Mg4SnS5 (space group Immm) by PET-OMAD-S (machine-learned potential) (remark: without LO-TO splitting) -> highest-frequency Γ mode without LO–TO splitting 326 1/cm
NbOsAs (space group F-43m) by GAM (remark: without LO-TO splitting) -> highest-frequency Γ mode without LO–TO splitting 207 1/cm
CuPdAsSe (space group P4/nmm, no. 129) by r2SCAN (remark: without LO-TO splitting) -> highest-frequency Γ mode without LO–TO splitting 226 1/cm
In3AlNP3 (space group Cm, no. 8), +1.2% shear deformation between [100] and [010] by GFN1-xTB (tight binding) (remark: without LO-TO splitting) -> highest-frequency Γ mode without LO–TO splitting 525 1/cm
Sn2CdMgP4 (space group I-4, no. 82) by PET-OMat-S (machine-learned potential) (remark: without LO-TO splitting) -> highest-frequency Γ mode without LO–TO splitting 349 1/cm
Mg6TiO8 (space group Fm-3m), +1.5% uniaxial strain along [001] by rigid-ion Morse (force field) (remark: without LO-TO splitting) -> highest-frequency Γ mode without LO–TO splitting 777 1/cm
GaMoNbSc (space group P4mm, no. 99), +1% isotropic strain within the (110) plane by r2SCAN (remark: without LO-TO splitting) -> highest-frequency Γ mode without LO–TO splitting 264 1/cm
InGa2AlP4 (space group C2/m) by PBEsol (remark: without LO-TO splitting) -> highest-frequency Γ mode without LO–TO splitting 313 1/cm
ZrGa2 (space group P6/mmm) by PBEsol (remark: without LO-TO splitting) -> highest-frequency Γ mode without LO–TO splitting 299 1/cm
AlPd3 (space group Pm-3m, no. 221), keeping the Pd3In lattice by LDA (remark: without LO-TO splitting) -> highest-frequency Γ mode without LO–TO splitting 193 1/cm
HfSSe (space group Pnma, no. 62) by r2SCAN (remark: without LO-TO splitting) -> highest-frequency Γ mode without LO–TO splitting 311 1/cm
AlGa3InN5 (space group R3m, no. 160), +1.6% biaxial strain parallel to (0001), zero out-of-plane strain by r2SCAN (remark: without LO-TO splitting) -> highest-frequency Γ mode without LO–TO splitting 765 1/cm
PbSn2Si (space group P-6m2, no. 187) by HSE06 (remark: without LO-TO splitting) -> highest-frequency Γ mode without LO–TO splitting 411 1/cm
B2 CuPd, pressurized to 16 GPa by PBEsol (remark: without LO-TO splitting) -> highest-frequency Γ mode without LO–TO splitting 259 1/cm
C49 titanium disilicide, +2% biaxial strain parallel to (100), zero out-of-plane strain by SevenNet-0 (machine-learned potential) (remark: without LO-TO splitting) -> highest-frequency Γ mode without LO–TO splitting 325 1/cm
Cu4AuZr (space group F-43m, no. 216), -0.8% isotropic strain within the (111) plane by EAM (force field) (remark: without LO-TO splitting) -> highest-frequency Γ mode without LO–TO splitting 365 1/cm
BiLuO3 (space group R-3, no. 148), pressurized to 8 GPa by PBEsol (remark: without LO-TO splitting) -> highest-frequency Γ mode without LO–TO splitting 582 1/cm
LuFrS2 (space group P63/mmc, no. 194), keeping the FrLuSe2 lattice by PBEsol (remark: without LO-TO splitting) -> highest-frequency Γ mode without LO–TO splitting 250 1/cm
GaInMg4As2N8 (space group Pm, no. 6), keeping the Mg4InGaSb2N8 lattice by r2SCAN (remark: without LO-TO splitting) -> highest-frequency Γ mode without LO–TO splitting 717 1/cm
Sn2Rh (space group Fm-3m, no. 225), +2% isotropic strain within the (001) plane by PET-MAD-S 1.6 (machine-learned potential) (remark: without LO-TO splitting) -> highest-frequency Γ mode without LO–TO splitting 156 1/cm
SnPb4Se2Te3 (space group R3m) by PBEsol (remark: without LO-TO splitting) -> highest-frequency Γ mode without LO–TO splitting 138 1/cm
SnZrSr2O6 (space group Pm, no. 6) by r2SCAN (remark: without LO-TO splitting) -> highest-frequency Γ mode without LO–TO splitting 754 1/cm
AlGaCuTi (space group Pmmm, no. 47) by HSE12s (remark: without LO-TO splitting) -> highest-frequency Γ mode without LO–TO splitting 361 1/cm
Rb2NaRhI4Br2 (space group C2/m) by PBEsol (remark: without LO-TO splitting) -> highest-frequency Γ mode without LO–TO splitting 244 1/cm
In4AlGaN6 (space group Pm), +2% uniaxial strain along [100] by PET-OMat-S (machine-learned potential) (remark: without LO-TO splitting) -> highest-frequency Γ mode without LO–TO splitting 644 1/cm
RhPSe (space group P213, no. 198), pressurized to 10 GPa by PBEsol (remark: without LO-TO splitting) -> highest-frequency Γ mode without LO–TO splitting 424 1/cm
La2SrSe2F4 (space group I4/mmm, no. 139) by r2SCAN (remark: without LO-TO splitting) -> highest-frequency Γ mode without LO–TO splitting 371 1/cm
RuMo2TiN2 (space group Imm2, no. 44) by SevenNet-0 (machine-learned potential) (remark: without LO-TO splitting) -> highest-frequency Γ mode without LO–TO splitting 517 1/cm
NbScSr2O6 (space group Fm-3m, no. 225), keeping the Sr2AlNbO6 lattice by r2SCAN (remark: without LO-TO splitting) -> highest-frequency Γ mode without LO–TO splitting 1006 1/cm
F (elemental fluorine) (space group Cmce, no. 64) by rVV10 (remark: doubtful: it relaxed to a cell whose proportions differ from the given one's by over 8%; without LO-TO splitting) -> highest-frequency Γ mode without LO–TO splitting 875 1/cm
Mn4ZrHf (space group F-43m, no. 216), +0.5% uniaxial deformation along [110] by PET-OMat-S (machine-learned potential) (remark: without LO-TO splitting) -> highest-frequency Γ mode without LO–TO splitting 310 1/cm
MgLu3O (space group Pm-3m) by HISS (remark: without LO-TO splitting) -> highest-frequency Γ mode without LO–TO splitting 354 1/cm